DFT results

## CsK2RbN2O16Br2 (space group C222)
MACE-MPA-0 (machine-learned potential) results
remark: doubtful: the cell and its end members may not have kept one structure
mixing enthalpy with respect to I4̄m2 CsKNO₈Br and I4̄m2 KRbNO₈Br: 0.260 meV atom⁻¹